TiAl(110) [P4/mmm] on Rb₃AuO(100) [Pm3̄m]
functional: r²SCAN+rVV10
interfacial dipole energy: 2.68 eV